Calculations on the reaction Si-H* + Cu(hfac)(vtms) → Si-Cu(vtms)* + Hhfac (ligand exchange on a hydrogen-ended surface; vtms = vinyltrimethylsilane) on Si(100)-(2×1), with one H on each dimer atom (1.18 nm² cell) with HSE06-D3(BJ)//r²SCAN+rVV10 (remark: its k-points omit Γ, so the gap may be too wide) yield a theoretical initial band gap E_g of the thin slab with its surface states of 2.12 eV, an E_HOMO − E_vac of the slab before the reaction step of -5.50 eV, a vacuum-referenced LUMO level of the slab prior to the reaction of -3.38 eV, a theoretical thin-slab band gap with surface states for the product surface after any gaseous product has desorbed of 2.12 eV, a post-reaction HOMO level of the slab relative to E_vac (any gaseous by-product removed) of -4.36 eV and a post-reaction slab LUMO (vs. vacuum, any volatile product removed) of -2.24 eV.